| Compound | Space group | Theory | Alloy formation enthalpy from the Pm-3m parent compounds HfPd3 and HfPt3 [meV atom⁻¹] |
|---|---|---|---|
| PtPd2Hf | P4/mmm | RPA@r2SCAN | -16.04 |